DFT results

formula; symmetry; system; theory; calculated largest energy gap near the Fermi level [eV]; calculated energy gap between occupied and unoccupied states [eV]; lab value
SrHfO3; Cmcm; N substituting for O (site 3 of 3), 4.17% N; r²SCAN; 2.584; 1.247; undoped SrHfO3 (cubic perovskite, Pm-3m): band gap 6.1 eV